Calculated properties

Q: What does HSE06 on r2SCAN geometries give for an O atom (bonded to 2 In and 1 Ga; 2.24 Å from the defect) at interstitial H (charge -1; as H on metal; nearest metals In at 1.8 Å, In at 2.0 Å, Ga at 2.1 Å, In at 2.6 Å and In at 3.5 Å) in amorphous mixed oxide of indium, gallium and zinc in the atomic proportions 4:2:3 (remark: such values missed their lab check; a learned potential made the glass; usually not the lowest form at this charge)?
A: The NQCC C_Q for ¹⁷O is 6.07 MHz.

Q: What does r²SCAN give for an O atom (bonded to 2 In and 2 Zn at 1.99 to 2.20 Å) in amorphous-phase InGaZnO4 (non-defective cell, melt-quench realization 2) (remark: such values missed their lab check; a learned potential made the glass)?
A: The NQCC C_Q for ¹⁷O is 2.96 MHz and the EFG asymmetry parameter η is 0.18.